Simulation summary

According to r2SCAN+rVV10, the etch step (*O)3Si(OH) + HF(g) + HF(g) → (*O)2SiF(OH) + *OH + HF(g) (HF breaking the Si-O back bond, with a second HF as the proton's relay) on amorphous SiO₂ with an OH coverage of 4.1 nm⁻² (starting geometry around one Si atom: Si-O bonds of 1.60, 1.63, 1.64 and 1.64 Å, in a cell of 1.45 nm²) (remark: one patch of a glass that a learned potential made; one site of one small amorphous model; the surface is metastable, as it has a lower form) has a ZPE correction to the activation energy from the adsorbed state of -0.05 eV and a ZPE correction to the co-adsorption energy of the two molecules in the pre-reaction state of 0.18 eV.